First-principles data

Q: What does r²SCAN give for $\mathrm{Cr_{In}}$ in Al7 In1 N8 (Cm) (atomically ordered alloy)?
A: The nearest-neighbour Cr–N distance, charge state 0 is 1.95 Å, the Cr off-site displacement, q = 0 is 0.05 Å, the nearest-neighbour Cr–N distance, charge state -1 is 2.02 Å and the Cr off-site displacement, q = -1 is 0.10 Å.